Computed values

| formula | symmetry | theory | remark | formation energy from the elements [eV per atom] | lab value |
|---|---|---|---|---|---|
| trigonal Hf$_{6}$O | #162 | PBEsol | - | -0.85 | - |
| orthorhombic AuAg$_{2}$I$_{3}$ | #63 | vdW-DF-C09 | doubtful: it relaxed to a cell whose proportions differ from the given one's by over 8% | -0.42 | - |
| hexagonal ZrNbC$_{2}$ | #187 | PET-OMat-S (machine-learned potential) | - | -0.14 | - |
| hexagonal GST | - | rev-vdW-DF2 | - | -0.11 | formation enthalpy = -96.16 kJ/mol (layered tetradymite-like, 298 K, silver-saturated, extrapolated from 455-505 K, EMF of galvanic cells) |
| gamma-pentaniobium trisilicide | - | PET-MAD-S 1.6 (machine-learned potential) | - | -0.63 | Nb5Si3 (I4/mcm): formation enthalpy = -452.2 kJ/mol |
| Si3Sb4 | P63/m | PBEsol | - | 0.39 | - |
| orthorhombic PtNi$_{6}$CuAl$_{8}$ | #47 | PBE | doubtful: it includes the strain energy of another functional's geometry | -0.61 | - |
| trigonal HfNb$_{3}$Si$_{2}$C$_{6}$ | #156 | PBEsol | doubtful: it includes the strain energy of another functional's geometry | 0.02 | - |
| orthorhombic ordered Hf$_{0.25}$Zr$_{0.75}$N | #65 | PBE | doubtful: it includes the strain energy of another functional's geometry | -1.95 | - |
| trigonal Cu$_{3}$In$_{5}$Al | #156 | PBEsol | - | -0.03 | - |
| hexagonal LiHf$_{5}$ | #189 | PBE | - | 0.19 | - |
| Ga2TeS | Fmmm | PET-MAD-S 1.6 (machine-learned potential) | - | -0.38 | - |
| orthorhombic Hf$_{2}$ZrO$_{6}$ | #71 | SevenNet-0 (machine-learned potential) | - | -3.44 | - |
| tetragonal CdSnO$_{2}$ | #129 | rev-vdW-DF2 | - | -1.06 | - |
| rhombohedral ordered Sc$_{0.8}$Ga$_{0.2}$N | #166 | SCAN | doubtful: it includes the strain energy of another functional's geometry | -1.80 | - |
| monoclinic Nb$_{2}$WMoS$_{8}$ | #8 | LDA | doubtful: it includes the strain energy of another functional's geometry | -1.15 | - |